DFT results

corundum (Al$_2$O$_3$), F$_{\mathrm{O}}$–Cl$_{\mathrm{O}}$ center, charge +1, spin 1/2, about C1 symmetry, nucleus: Cl with 4 Al at 2.17 to 2.30 Å, part of the defect, 3.86 Å from the atom with the most spin | hybrid DFT (HSE06) (remark: this charge is never the stable one; the isotropic part lacks core polarization; in a test radical the isotropic part was over 25% off the all-electron value) | ³⁵Cl HFC tensor principal component (smallest in magnitude) 37.0 MHz | intermediate-magnitude principal value of the ³⁵Cl hyperfine tensor 37.2 MHz | ³⁵Cl principal hyperfine coupling constant of largest magnitude 41.0 MHz